Calculated properties

bare Cu(111), surface Cu atom (bonded to 9 Cu, and to Co of the adsorbate; level with the adsorbate-free surface's top heavy atom; one of 2 alike) beside the adsorbed product of the step CoCp(CO)2 → Co(C5H5)(CO)* + CO*, coverage 1.14 per nm²
functional: PBEsol ΔSCF on r2SCAN+rVV10 geometries
remark: its lab check passed, but had no case like this; not fully relaxed in its magnetic state; the product may have lower forms
core-level Cu 2p3/2 binding energy (from the Fermi level, calibrated to one measured line): 932.56 eV
core-level Cu 2p3/2 binding-energy shift (relative to the substrate's own line): -0.25 eV

the gas-phase protolysis Pt(NH2)2F4 + NH3 → Pt(NH2)3F3 + HF
functional: ωB97X-D3(BJ)
H-F distance (new bond in the second product): 0.93 Å
H-F Mayer bond order (new bond in the second product): 0.97

Ruddlesden-Popper form of Sr$_{3}$Zr$_{2}$O$_{7}$, (001)-oriented film, biaxial strain 0%, space group Cmc2₁ (No. 36), a ≤ b along the ideal Ruddlesden-Popper cell axes
functional: r2SCAN+rVV10
remark: this method missed its lab check; r2SCAN+rVV10 missed a lab check of how strain shifts anatase's soft mode
soft-mode frequency along a: 95 cm-1
soft-mode frequency along b: 95 cm-1
soft-mode share of the ionic permittivity along a: 0.12
soft-mode share of the ionic permittivity along b: 0.12

gas-phase protolysis Mo((CH3)3CN)2Cl2 + N2H4 → Mo((CH3)3CN)2(NH2NH)Cl + HCl
functional: ωB97M-V//ωB97X-D3(BJ)
remark: this method missed its lab check on activation energies
transition-state enthalpy at 298 K (relative to the separated reactants, singlet path, step 1 of 2): -3.0 kJ/mol

α-cristobalite SiO$_{2}$(101) with a single-silanol density of 4.9 nm⁻², band of the bend of OH bonded to Si (mixed with the Si-O stretch of OH bonded to Si; motion of the slab's own bonds; the lower in wavenumber of 2 such; one mode per cell) at the reacting site before the step O-SiMe3* + [AlMe2(OiPr)]2 → O-Al2Me3(OiPr)2* + SiMe4 (earlier: SiMe3(NMe2) binds at O-H and loses NMe2 as HNMe2), 1.6 nm² per periodic cell
functional: DFT-PBEsol
remark: such values missed their lab check in r2SCAN+rVV10
harmonic wavenumber: 874 cm-1

CH$_{3}$N(CH$_{3}$)CH$_{2}$CH$_{2}$NCH(a) → CH$_{3}$N(CH$_{3}$)CH$_{2}$CH$_{2}$N(a) + CH(a) at the Al-terminated Ni$_{2}$Al$_{3}$(10$\bar{1}$1) surface
functional: r2SCAN+rVV10//rev-vdW-DF2
remark: not checked against measurements
reaction energy (each species adsorbed separately): -1.63 eV

diamond (carbon), substitutional silicon neighboring substitutional magnesium, charge -1, spin 1/2, about Cs symmetry, nucleus: C with 2 C at 1.44 to 1.45 Å, 1 Mg at 1.80 Å and 1 Si at 1.94 Å, with the most spin
functional: r2SCAN on HSE06 geometries
remark: in a test radical the isotropic part was over 25% off the all-electron value
isotropic ¹³C hyperfine coupling a: 134 MHz
axial ¹³C hyperfine coupling b (A∥ = a + 2b): 54.8 MHz

gas-phase reaction [Zn(Me-amd)2]2 → 2 Zn(Me-amd)2, Me-amd: N,N'-dimethylacetamidinato
functional: a collision-limit estimate on PBE0-D3(BJ)
remark: not checked against measurements
log10 of an upper bound on the high-pressure rate constant in s⁻¹ (200 °C): 6.2
log10 of an upper bound on the high-pressure rate constant in s⁻¹ (300 °C): 8.7
log10 of an upper bound on the high-pressure rate constant in s⁻¹ (400 °C): 10.4

an adlayer of CH3O on Al-terminated NiAl(100), 1.0 nm² cell
functional: rev-vdW-DF2
remark: not checked against measurements
mean formation energy per adsorbate (1.0 per nm², against CH4(g), H2O(g) and H2(g)): -0.83 eV
mean formation energy per adsorbate (4.0 per nm², against CH4(g), H2O(g) and H2(g)): -0.77 eV
mean formation energy per adsorbate (6.0 per nm², against CH4(g), H2O(g) and H2(g)): -0.72 eV
mean formation energy per adsorbate (7.0 per nm², against CH4(g), H2O(g) and H2(g)): -0.67 eV
mean formation energy per adsorbate (8.0 per nm², against CH4(g), H2O(g) and H2(g)): -0.60 eV
mean formation energy per adsorbate (9.0 per nm², against CH4(g), H2O(g) and H2(g)): -0.52 eV

Br-substituted hydroxylated α-Al$_{2}$O$_{3}$(0001), initially 15.3 bridging OH per nm², with 10.2 per nm² of them replaced by Br, reaction OH(surface) + HBr(g) → Br(surface) + H2O(g), 1.37 nm² slab cell
functional: RPBE//r2SCAN+rVV10
remark: not checked against measurements; a rebuilt layer, which a real surface needn't reach
mean reaction energy (from zero up to this coverage): 0.14 eV
mean reaction energy (from 5.1 per nm² up to this coverage): 0.15 eV

grain-boundary diffusion of Ge along the Σ11 (113)[1$\bar{1}$0] symmetric tilt boundary of fcc Rh
functional: DFT-PBEsol
remark: the same calculation in r2SCAN missed its lab check
migration barrier of the pair of substitutional Ge and a vacancy on Rh sites (along [1-10]): 1.13 eV
migration barrier of the pair of substitutional Ge and a vacancy on Rh sites (along [33-2]): 1.75 eV
migration barrier of the Ge interstitial or interstitialcy (along [1-10]): 2.13 eV
migration barrier of the Ge interstitial or interstitialcy (along [33-2]): 2.13 eV

monoclinic hafnium(IV) oxide [P2$_{1}$/c], yttrium dopant on a hafnium site neighboring a carbon dopant on an oxygen site, charge +2, spin 1/2, on the O site with 3 Hf at a mean 2.08 Å, about C1 symmetry, nucleus: C with 2 O at 1.37 to 1.41 Å, 2 Hf at 2.30 to 2.52 Å and 1 Y at 2.66 Å, part of the defect and with the most spin
functional: PBEsol on HSE06 geometries
isotropic ¹³C hyperfine coupling a: 62.2 MHz
axial ¹³C hyperfine coupling b (A∥ = a + 2b): 52.0 MHz
net spin on the atom (in its Voronoi cell): 0.488 electrons

monoclinic HfO$_{2}$(010) slab contacted on both sides by TiN(001), with a surplus of 3.7 O atoms nm⁻², O atom (bonded to 3 Hf at 2.01 to 2.16 Å; 2.7 Å from the defect's centre; 4.1 Å into the monoclinic HfO2(010) from the electrode's outer plane) at H on O's site (2.0 Å into the monoclinic HfO2(010) from the electrode's outer plane) in a stack
functional: r2SCAN ΔSCF
remark: atoms' shifts narrowly missed their lab check; one small model of the interface; the shift's zero is unsure by a few tenths of an eV
core-level O 1s binding-energy shift (relative to the mean line 3 to 5.5 Å from the metal in the monoclinic HfO2(010) without the defect): -0.09 eV

ZrSiO4 [I41/amd], vacancy of O next to a vacancy of Si, charge -1, spin 1/2, about C1 symmetry, nucleus: Si with 4 O at 1.62 to 1.63 Å, 3.74 Å from the atom with the most spin
functional: PBEsol on HSE06 geometries
remark: this charge is never the stable one
net spin on the atom (in its Voronoi cell): 0.011 electrons

IGZO (ZnInGaO$_{4}$) [R3m], vacant O lattice site, 1 × 10²⁰ cm⁻³ defects of charge +2 on oxygen sites surrounded by 1 Ga and 3 Zn, ordered structural model, phonon scattering by carriers ignored
functional: r2SCAN + T-matrix and Boltzmann transport
remark: this method missed its lab check on dopants that give free carriers; the defect's scattering is probably a little low; the real, disordered material conducts heat much less well; a lower structure may have been missed; this charge state may not be the stable one
mean phonon-defect scattering rate (0.5 THz): 0.052 ns⁻¹
mean phonon-defect scattering rate (1 THz): 0.83 ns⁻¹
mean phonon-defect scattering rate (1.5 THz): 4.8 ns⁻¹
mean phonon-defect scattering rate (2 THz): 36 ns⁻¹

amorphous In-Zn oxide (In:Zn = 1:1), O atom (bonded to 1 In and 3 Zn; 2.92 Å from the defect) at interstitial H (charge -1; as H on metal; nearest metals Zn at 1.7 Å, Zn at 1.8 Å, Zn at 2.8 Å, Zn at 3.1 Å and In at 3.5 Å)
functional: DFT-r2SCAN
remark: such values missed their lab check; a learned potential made the glass; usually not the lowest form at this charge; the sign means little, as η is near 1
quadrupole coupling C_Q of ¹⁷O: -2.65 MHz
field-gradient asymmetry η: 0.90

wurtzite GaN with Be on 4.17% of the cation sites and Zr on 4.17% of the cation sites, stress-free, one quasi-random Ga44Be2Zr2N48 cell, uniform polarization reversal through the layered hexagonal structure
functional: DFT-r2SCAN
remark: the same calculation in r2SCAN+rVV10 missed its lab check; real films switch at far lower fields
intrinsic coercive field from the path's steepest slope (forward): 33.3 MV/cm
intrinsic coercive field from the path's steepest slope (backward): 33.3 MV/cm

dissociation of adsorbed H$_{2}$ into 2 adsorbed H on Ru(0001) precovered with 3.1 N,N'-dimethylacetamidinate per nm², 1.59 nm² cell, Me-amd: N,N'-dimethylacetamidinate
functional: r2SCAN+rVV10//rev-vdW-DF2
remark: the same calculation in rev-vdW-DF2 missed its lab check on clean surfaces' barriers; an adsorbed state may be short-lived; no saddle was found on the path
energy of the proposed path's top above the adsorbed reactant: 0.04 eV

Ag at the grain boundary of a Σ3 (112)[1$\bar{1}$0] symmetric tilt bicrystal of fcc Ir, taking the place of iridium atoms, 5.52 solute atoms per square nanometre
functional: r2SCAN + Landauer transport
remark: this method missed its lab check on pure metals' clean boundaries; may not be converged
specific resistance added to the clean boundary's: 0.213 fΩ m²
specific resistance: 0.788 fΩ m²
mean electron reflection probability: 61.2 %
Landauer conductance per area: 0.7765 ×10¹⁵ S/m²

Ruddlesden-Popper form of Ca$_{5}$Sn$_{4}$O$_{13}$, unstressed
functional: DFT (LDA)
remark: not checked against measurements
energy relative to 4 perovskite CaSnO3 + 1 rock-salt CaO: 154.9 meV per formula unit

CH2 adsorbed on Mo(110) precovered with 1.1 PhMe per nm², slab cell with a surface area of 1.75 nm²
functional: rev-vdW-DF2
net Bader charge on the adsorbate: -0.82 e
work function change on adsorption: -0.07 eV
highest harmonic wavenumber of the adsorbate: 2943 cm-1

amorphous indium gallium zinc oxide with an atomic ratio of In:Ga:Zn = 1:2:1, O atom (neighbours Ga at 1.84 Å (which has 4 O), Ga at 1.85 Å (4 O), Ga at 2.03 Å (5 O); 2.85 Å from the defect) at interstitial H (charge -1; as H on metal; nearest metals Ga at 1.5 Å, Ga at 2.6 Å, Ga at 2.8 Å, Ga at 3.4 Å and Zn at 3.4 Å)
functional: HSE06 on r2SCAN geometries
remark: such values missed their lab check; a learned potential made the glass; usually not the lowest form at this charge; includes a lasting rearrangement of the glass
quadrupole coupling C_Q of ¹⁷O: 6.78 MHz
field-gradient asymmetry η: 0.35

HfSiO4 [I41/amd], Si on Hf's site next to Si on Hf's site, charge +1, spin 1/2, about C1 symmetry, nucleus: Hf with 8 O at 2.11 to 2.28 Å, 4.55 Å from the atom with the most spin
functional: PBEsol on HSE06 geometries
remark: the isotropic part lacks core polarization
isotropic ¹⁷⁷Hf hyperfine coupling a: -1.25 MHz
axial ¹⁷⁷Hf hyperfine coupling b (A∥ = a + 2b): 0.08 MHz

BAs (F-43m) with 6.25% of the B atoms replaced by Zn (2.3×10²¹ cm⁻³), periodic doping, neutral charge state, lattice vectors held at pristine r2SCAN values, -43m symmetry at the dopant
functional: DFT-r2SCAN
remark: not checked against measurements
mean nearest-neighbor distance of Zn: 2.268 Å
displacement of Zn from the lattice site: 0.00 Å
mean nearest-neighbor distance of the replaced atom in the undoped host: 2.072 Å